La3Ga3Al2SnO14 (space group P321), at 300 K
functional: r²SCAN
lattice thermal conductivity (κl) along [100]: 1.1 W/(m·K)
b-axis lattice thermal conductivity: 1.1 W/(m·K)
lattice thermal conductivity κl in the c direction: 1.8 W/(m·K)

AgScTe2 (space group P-42_1m), at 300 K
functional: r2SCAN+rVV10
phonon thermal conductivity: 1.2 W/(m·K)
isotope-pure lattice thermal conductivity (LTC): 1.2 W/(m·K)
lattice thermal conductivity of a polycrystal with 100 nm grains: 0.92 W/(m·K)
phonon thermal diffusivity: 0.81 mm²/s
volumetric heat capacity at constant volume: 1.52 MJ/(m³ K)
anharmonic phonon line width in % of frequency (heat-capacity-weighted average): 3.8

Yb2O2S (space group P-3m1), at 300 K
functional: r²SCAN
phonon thermal conductivity: 15 W/(m·K)
isotope-pure lattice thermal conductivity (LTC): 15 W/(m·K)
lattice thermal conductivity of a polycrystal with 100 nm grains: 8.3 W/(m·K)
phonon thermal diffusivity: 6.5 mm²/s
volumetric heat capacity at constant volume: 2.27 MJ/(m³ K)
anharmonic phonon line width in % of frequency (heat-capacity-weighted average): 1.1

LaZnSbS (space group R-3m), at 300 K
functional: r2SCAN+rVV10
lattice thermal conductivity (κl) along [100]: 3.1 W/(m·K)
b-axis lattice thermal conductivity: 3.1 W/(m·K)
lattice thermal conductivity κl in the c direction: 1.3 W/(m·K)

BaCaGa4O8 (space group Imm2), at 600 K
functional: r²SCAN
phonon thermal conductivity: 1.6 W/(m·K)
isotope-pure lattice thermal conductivity (LTC): 1.6 W/(m·K)
lattice thermal conductivity of a polycrystal with 100 nm grains: 1.4 W/(m·K)
phonon thermal diffusivity: 0.58 mm²/s
volumetric heat capacity at constant volume: 2.75 MJ/(m³ K)
anharmonic phonon line width in % of frequency (heat-capacity-weighted average): 5.7

CaY2Se4 (space group Imma), at 600 K
functional: r2SCAN+rVV10
lattice thermal conductivity (κl) along [100]: 2.8 W/(m·K)
b-axis lattice thermal conductivity: 2.0 W/(m·K)
lattice thermal conductivity κl in the c direction: 2.2 W/(m·K)

Sr2GeSe2S2 (space group Ama2), at 600 K
functional: r2SCAN+rVV10
phonon thermal conductivity: 0.63 W/(m·K)
isotope-pure lattice thermal conductivity (LTC): 0.64 W/(m·K)
lattice thermal conductivity of a polycrystal with 100 nm grains: 0.56 W/(m·K)
phonon thermal diffusivity: 0.41 mm²/s
volumetric heat capacity at constant volume: 1.53 MJ/(m³ K)
anharmonic phonon line width in % of frequency (heat-capacity-weighted average): 5.6

monoclinic Gd2SiO5, at 600 K
functional: r²SCAN
phonon thermal conductivity: 1.3 W/(m·K)
isotope-pure lattice thermal conductivity (LTC): 1.3 W/(m·K)
lattice thermal conductivity of a polycrystal with 100 nm grains: 1.2 W/(m·K)
phonon thermal diffusivity: 0.43 mm²/s
volumetric heat capacity at constant volume: 2.90 MJ/(m³ K)
anharmonic phonon line width in % of frequency (heat-capacity-weighted average): 7.6

BaLu2O4 (space group Cmcm), at 600 K
functional: r²SCAN
phonon thermal conductivity: 3.6 W/(m·K)
isotope-pure lattice thermal conductivity (LTC): 3.6 W/(m·K)
lattice thermal conductivity of a polycrystal with 100 nm grains: 2.9 W/(m·K)
phonon thermal diffusivity: 1.4 mm²/s
volumetric heat capacity at constant volume: 2.64 MJ/(m³ K)
anharmonic phonon line width in % of frequency (heat-capacity-weighted average): 5.3

PtS2 (space group P6_3mc), at 600 K
functional: r2SCAN+rVV10
lattice thermal conductivity (κl) along [100]: 63 W/(m·K)
b-axis lattice thermal conductivity: 63 W/(m·K)
lattice thermal conductivity κl in the c direction: 1.5 W/(m·K)

ZnCo3O7 (space group R-3), at 600 K
functional: r2SCAN+U
lattice thermal conductivity (κl) along [100]: 13 W/(m·K)
b-axis lattice thermal conductivity: 13 W/(m·K)
lattice thermal conductivity κl in the c direction: 3.4 W/(m·K)

RbNa5Be8O11 (space group P-1), at 300 K
functional: r²SCAN
lattice thermal conductivity (κl) along [100]: 1.9 W/(m·K)
b-axis lattice thermal conductivity: 1.8 W/(m·K)
lattice thermal conductivity κl in the c direction: 0.91 W/(m·K)

Rb3Ce2YTe6 (space group C2/m), at 300 K
functional: r2SCAN+rVV10
phonon thermal conductivity: 2.3 W/(m·K)
isotope-pure lattice thermal conductivity (LTC): 2.3 W/(m·K)
lattice thermal conductivity of a polycrystal with 100 nm grains: 1.8 W/(m·K)
phonon thermal diffusivity: 2.2 mm²/s
volumetric heat capacity at constant volume: 1.05 MJ/(m³ K)
anharmonic phonon line width in % of frequency (heat-capacity-weighted average): 1.4

PdO2 (space group R-3m), at 600 K
functional: r2SCAN+rVV10
phonon thermal conductivity: 90 W/(m·K)
isotope-pure lattice thermal conductivity (LTC): 98 W/(m·K)
lattice thermal conductivity of a polycrystal with 100 nm grains: 47 W/(m·K)
phonon thermal diffusivity: 27 mm²/s
volumetric heat capacity at constant volume: 3.30 MJ/(m³ K)
anharmonic phonon line width in % of frequency (heat-capacity-weighted average): 0.53

BiInO3 (space group R3c), at 300 K
functional: r²SCAN
lattice thermal conductivity (κl) along [100]: 4.0 W/(m·K)
b-axis lattice thermal conductivity: 4.0 W/(m·K)
lattice thermal conductivity κl in the c direction: 4.2 W/(m·K)

Zn4MnOS4 (space group Cm), at 600 K
functional: r²SCAN
phonon thermal conductivity: 4.8 W/(m·K)
isotope-pure lattice thermal conductivity (LTC): 4.9 W/(m·K)
lattice thermal conductivity of a polycrystal with 100 nm grains: 3.0 W/(m·K)
phonon thermal diffusivity: 2.2 mm²/s
volumetric heat capacity at constant volume: 2.23 MJ/(m³ K)
anharmonic phonon line width in % of frequency (heat-capacity-weighted average): 5.7